DFT results

PET-OMAD-S+D3(BJ) (machine-learned potential) gives a 2D form of BiSbI5Br (remark: doubtful: the cell and its end members may not have kept one structure) a mixing energy relative to isostructural BiSbI6 and BiSbBr6 sheets of 0.933 meV/atom.
revPBE+D3(BJ) predicts that CaAl2Ge2(11-20) surface (space group #164) (6.3 Å thick film) has a work function of 3.94 eV.
PBE+D3(BJ) predicts that 2H-tin(IV) sulfide (space group #164) has a lattice parameter a of 3.667 Å, a lattice constant c of 5.799 Å, a mass density of 4.495 g/cm³, a mean NN distance of 2.582 Å and an average spacing between neighboring layers of 5.799 Å. When it is measured, a = 3.64 Å (hP3) and the density is 4.5 g/cm³ (hexagonal).
PBE gives CdCaAsCl (space group P-6m2) a lattice parameter a of 4.720 Å, a lattice constant c of 6.100 Å, a mass density of 3.708 g/cm³, a mean NN distance of 2.725 Å and a min. internuclear distance of 2.725 Å.